| formula | case | method | remark | result |
|---|---|---|---|---|
| TiN(001)/amorphous Al2O3/TiN(001) with an excess of 5.2 O atoms nm⁻² | added N atom (bonded to 1 Ti at 1.77 Å and 2 Al at 1.83 to 1.92 Å; 1.9 Å into the amorphous Al2O3 from the electrode's outer plane) at N on O's site (1.9 Å into the amorphous Al2O3 from the electrode's outer plane) in a stack | LAK ΔSCF on r2SCAN geometries | atoms' shifts narrowly missed their lab check; one small model of the interface; the stack has a lower, rebuilt form | Fermi-level-referenced N 1s binding energy (calibrated with one measured line) 395.16 eV; ΔBE of N 1s (reference: mean line inside the electrode, defect absent) -2.07 eV |
| bare GaAs(110) | N atom (bonded to 2 C and Zr; one of 2 alike) of intact adsorbed ZrCp(NMe2)3, coverage 0.74 per nm² | r2SCAN ΔSCF on r2SCAN+rVV10 geometries | its lab check passed, but had no case like this | N 1s core ionization energy (relative to the vacuum level of the surface with no adsorbate, calibrated using one experimental peak) 402.85 eV |